DFT results

According to r2SCAN meta-GGA, TiReSi (P-62m) has a density of 10.17 g/cm^3, an energy relative to the most stable decomposition products of -222 meV/atom, a cohesive energy of 6.42 eV per atom and a Fermi-level density of states of 0.21 per eV per atom.

At the r2SCAN meta-GGA level, orthorhombic MnNiGe (Pnma) shows a density of 7.81 g/cm^3, an energy relative to the most stable decomposition products of 13 meV/atom, a cohesive energy of 4.23 eV per atom and a Fermi-level density of states of 0.45 per eV per atom.

According to r2SCAN meta-GGA, Mn3Ga2Al2 (C2/m) has a density of 6.01 g/cm^3, an energy relative to the most stable decomposition products of 37 meV/atom, a cohesive energy of 3.45 eV per atom and a Fermi-level density of states of 0.38 per eV per atom.

At the r2SCAN+rVV10 level, ordered In0.75Ga0.25P (I-42m) shows a density of 4.65 g/cm^3, an energy relative to the most stable decomposition products of 11 meV/atom and a cohesive energy of 3.53 eV per atom.

At the r2SCAN meta-GGA level, Dy3CuSiS7 (P6_3) shows a density of 5.57 g/cm^3 and an energy relative to the most stable decomposition products of -32 meV/atom. When Dy3CuSiS7 (P63) is measured, the density is 5.591 g/cm³ (hexagonal, calculated from X-ray cell).

At the r2SCAN meta-GGA level, Y2CuGaGe2 (P-6m2) shows a density of 6.31 g/cm^3, an energy relative to the most stable decomposition products of 54 meV/atom, a cohesive energy of 4.51 eV per atom and a Fermi-level density of states of 0.43 per eV per atom.

According to r2SCAN meta-GGA, Nb8Tc (I4/mmm) has a density of 8.85 g/cm^3, an energy relative to the most stable decomposition products of 0 meV/atom, a cohesive energy of 6.49 eV per atom and a Fermi-level density of states of 1.15 per eV per atom.

According to r2SCAN+rVV10, TlCrSnS4 (Pm) has a density of 4.93 g/cm^3, an energy relative to the most stable decomposition products of -7 meV/atom and a cohesive energy of 3.86 eV per atom.